We ran MS-PBEl on the (110) surface of MgAg8In2 (C2/m) (8.1 Å film) and found that its work function is 4.0 eV. We ran vdW-DF on the Cl$_\text{B}$ defect in BaIr$_2$B$_2$ (I4/mmm, no. 139) (site fraction 1/10) and found that its density of states within about 0.4 eV of the Fermi energy is 0.297 states/eV per atom.